DFT results

Crystal, Space group, Case, Method, "Longitudinal modulus, as AMSET was given it [GPa]"
orthorhombic Sr2Si, -, -, strained cells' stresses (r2SCAN), 56
Ca9Sn3O2, "P-3m1, no. 164", -, strained cells' stresses (r2SCAN), 106
SnNb2O6, C2/c, -, strained cells' stresses (r2SCAN), 190
MgSbO3, "R3, no. 146", -, strained cells' stresses (r2SCAN), 213
MgCd2O3, "Cmc21, no. 36", -, strained cells' stresses (r2SCAN), 145
MgBeGe2P4, "I-4, no. 82", -, strained cells' stresses (r2SCAN), 144
Cu2GaBS4, I-4, "temperature: 600, bands: hse06, carriers: holes, doping: 19", strained cells' stresses (r2SCAN+rVV10), 172
TeSe2, "C2, no. 5", -, strained cells' stresses (r2SCAN+rVV10), 40
CdP2, "I4122, no. 98", -, strained cells' stresses (r2SCAN+rVV10), 95
ordered ZnTe0.8S0.2, "I-4, no. 82", "temperature: 600, bands: hse06, carriers: electrons, doping: 19", strained cells' stresses (r2SCAN+rVV10), 93
SbSiTe3, "R-3, no. 148", -, strained cells' stresses (r2SCAN+rVV10), 43
CuCd2AlS4, I-4, -, strained cells' stresses (r2SCAN), 106
Bi2AsS2, C2/m, -, strained cells' stresses (r2SCAN+rVV10), 69
stannite Cu2ZnSiTe4, "I-42m, no. 121", -, strained cells' stresses (r2SCAN+rVV10), 97
ordered Mg0.75Zn0.25Te, "P-43m, no. 215", -, strained cells' stresses (r2SCAN+rVV10), 62
Na2ZnPtO4, "P2/c, no. 13", "temperature: 600, bands: hse06, carriers: holes, doping: 19", strained cells' stresses (r2SCAN), 206